Computed values

transition-state theory on optB88-vdW//r²SCAN+rVV10 predicts that SiH3Cl adsorbed on dried amorphous SiO2, with strained, exposed Si and 1.4 free OH per nm² (1.45 nm² cell) (remark: not checked against measurements; one patch of a glass that a learned potential made; the slab has a lower form) has a Arrhenius activation energy of molecular desorption (250 °C) of 0.44 eV, a log10 of the rate constant of molecular desorption in s⁻¹ (150 °C) of 10.5, a log10 of the rate constant of molecular desorption in s⁻¹ (250 °C) of 11.5, a log10 of the rate constant of molecular desorption in s⁻¹ (350 °C) of 12.1 and a log10 of the rate constant of molecular desorption in s⁻¹ (450 °C) of 12.6.